Simulation summary

With PBEsol, we obtain for WO2Cl2 (tungsten(VI) dichloride dioxide) (Pmc21, orthorhombic) (uniaxially strained by -1% along [100]) (remark: doubtful) a hole effective mass (harmonic mean over directions) of 1.696 m0.

With PBE, we obtain for PbZrO3 (PZO) (Amm2, orthorhombic) (uniaxially strained by -2% along [010]) a hole effective mass (harmonic mean over directions) of 0.634 m0, a ΔE vs. the undeformed cell of 3.367 meV atom⁻¹ and a uniaxial normal stress (compression negative) of -3.446 GPa.

With WC, we obtain for wurtzite zinc(II) selenide (+3% (0001) biaxial strain, out-of-plane dimension fixed) a hole effective mass (harmonic mean over directions) of 0.175 m0. When unstrained ZnSe (F-43m) is measured, the hole mass is 0.6 m_e (density-of-states).

With r²SCAN, we obtain for HfZrSn2S8 (C2/m) (+0.5% uniaxial strain along [010]) a hole effective mass (harmonic mean over directions) of 0.754 m0, a ΔE vs. the undeformed cell of 0.118 meV atom⁻¹ and a uniaxial normal stress (compression negative) of 0.371 GPa.

Calculations on ordered InSe0.625S0.375 (P3m1, trigonal) with r2SCAN+D3(BJ) yield a hole effective mass (harmonic mean over directions) of 0.272 m0.

With PBE+D3(BJ), we obtain for AlLaTe3 (P3m1, trigonal) a hole effective mass (harmonic mean over directions) of 0.527 m0, a Voigt–Reuss–Hill shear modulus of 13.80 GPa, a polycrystalline Young's modulus (Hill) of 35.80 GPa, a C11 of 52.77 GPa and a C12 of 21.82 GPa.

Calculations on GaInSc2N4 (Pmm2, orthorhombic) (+1% biaxial strain parallel to (001)) with LDA yield a hole effective mass (harmonic mean over directions) of 0.600 m0.

With r²SCAN, we obtain for Y2Sc5InN8 (P4/mmm) (remark: doubtful) a hole effective mass (harmonic mean over directions) of 0.387 m0.

With PBEsol, we obtain for ordered Mg0.25Zn0.75O (P3m1, trigonal) (+0.5% biaxial strain parallel to (11-20)) a hole effective mass (harmonic mean over directions) of 0.611 m0, a ΔE vs. the undeformed cell of 0.276 meV atom⁻¹ and an avg. in-plane stress (+ = tension) of 0.901 GPa.

With r²SCAN, we obtain for LuScO3 (I4/mcm) (remark: doubtful) a hole effective mass (harmonic mean over directions) of 1.027 m0.

With TPSS, we obtain for NbPb2ScO6 (Pmm2, orthorhombic) (remark: doubtful) a hole effective mass (harmonic mean over directions) of 0.560 m0.

Calculations on ordered Cd0.5Zn0.5Te (Cm, monoclinic) (+1.5% biaxial strain parallel to (001)) with optB88-vdW yield a hole effective mass (harmonic mean over directions) of 0.195 m0.

With PBE, we obtain for Zr2HfO6 (C2, monoclinic) (uniaxially strained by -1.2% along [100]) (remark: doubtful) a hole effective mass (harmonic mean over directions) of 2.480 m0.

With GFN1-xTB (tight binding), we obtain for SnSi5Ge6 (P-4m2, tetragonal) (sheared by +2.25% between the [110] and [001] axes) (remark: doubtful: the gap is so narrow that the bands may be inverted) a hole effective mass (harmonic mean over directions) of 0.168 m0.

Calculations on CdSnGe2O7 (C2) (-2.4% biaxial strain in the (001) plane, other dimensions held) with r²SCAN yield a hole effective mass (harmonic mean over directions) of 2.198 m0 and an avg. in-plane stress (+ = tension) of -7.683 GPa.

With PBEsol, we obtain for In2GeSiO7 (Cm, monoclinic) (+3.6% (001) biaxial strain, out-of-plane dimension fixed) (remark: doubtful) a hole effective mass (harmonic mean over directions) of 1.528 m0.